Computed values

Within r2SCAN, YGa2N3 in Cmc21, no. 36 is found to have a total magnetic moment per atom of 0.00 μB/atom.

Within r2SCAN, Ag6PbSnGe6Si2P12 in Cm is found to have an E_f of -0.09 eV atom⁻¹.

Within r2SCAN, ZrSnO4 in P2/c, no. 13 is found to have a BTE-calculated LTC along the a axis at 300 K using r2SCAN of 13.84 W/mK, a phonon thermal conductivity along b at 300 K from r²SCAN Boltzmann transport calculations of 10.04 W/mK, a c-axis lattice thermal conductivity at 300 K from the Boltzmann transport equation with r2SCAN of 13.42 W/mK, a κ-weighted median phonon MFP (r2SCAN, BTE, 300 K) of 46.9 nm, a r2SCAN-BTE orientationally averaged lattice thermal conductivity at 300 K in the isotopically pure limit of 12.62 W/mK and a four-phonon contribution to the total scattering rate of heat-carrying phonons at 300 K (BTE, r2SCAN) of 2.7 %.

Within G₀W₀@r2SCAN, Na6LiSc14As7S14 in R-3, no. 148 (start: r²SCAN, carriers: electrons) is found to have a me* (G0W0, lightest direction) of 0.37 mₑ, a maximum eigenvalue of the G0W0 electron effective mass tensor of 1.98 mₑ, an assured conduction-band density of states effective mass in the G0W0 approximation of 1.71 mₑ, a G₀W₀ conduction-band complexity factor of 6.2 and an assured n-type complexity factor calculated with G0W0 of 6.2.

Within linear response in r2SCAN, LiIn4Se5 in I4/m, no. 87 is found to have a total EPC strength of 0.84.

GeSiO4 in I-4, no. 82 was studied in HSE06, where its computed smallest valence-to-conduction band separation at the same k-point equals 6.81 eV, its computed band gap with SOC equals 6.77 eV, its crystallographic density Dx equals 2.89 g cm⁻³ and its decomposition energy (negative if stable) equals 15 meV/atom.

Within HSE06, BeB2S4 in Pc, no. 7 is found to have a κL along a at 300 K (HSE06, BTE) of 43.39 W/mK, a κ_lat along the b axis at 300 K from the phonon Boltzmann equation in HSE06 of 49.30 W/mK, a HSE06 lattice thermal conductivity κ_lat in the c direction at 300 K from the phonon Boltzmann equation of 59.10 W/mK, a Λ50 at 300 K (phonon BTE, HSE06) of 214.2 nm, a directionally averaged lattice thermal conductivity κL of the isotopically pure crystal at 300 K from the HSE06 phonon BTE of 52.34 W/mK and a τ_4ph⁻¹/τ_tot⁻¹ for heat-carrying phonons at T = 300 K (HSE06, Boltzmann equation) of 2.4 %.

Within MPB, on r2SCAN with the gap of HSE06, delta-Ga2O3 is found to have a lower wavelength bound of a waveguide's anomalous-dispersion regime of 574 nm.

As2Se2S in C2/m was studied in r2SCAN+rVV10, where its E_f equals -0.12 eV atom⁻¹.

GeBr4 in P21/c, no. 14 was studied in r2SCAN+rVV10, where its crystallographic density Dx equals 3.90 g cm⁻³, its decomposition energy (negative if stable) equals -163 meV/atom and its cohesive energy of the solid equals 2.67 eV atom⁻¹.

Ba5Nd3F19 in R3m, no. 160 was studied in r2SCAN (remark: 4f moments left out), where its total magnetic moment per atom equals 0.00 μB/atom.

Within Boltzmann equation in the hybrid HSE06, BaMgPt2O6 in P-31m (temperature: 300) is found to have an average lattice thermal conductivity at 300 K from the Boltzmann transport equation (HSE06) of 9.00 W/mK, a smallest principal value of the lattice thermal conductivity tensor at 300 K (HSE06) of 2.01 W/mK, a lattice thermal conductivity anisotropy κ_max/κ_min at 300 K (HSE06) of 6.2, a mean relative phonon linewidth at 300 K (HSE06) of 1.2 % and a wave-like tunneling fraction of κL at 300 K from the Boltzmann transport equation with HSE06 of 2.20 %.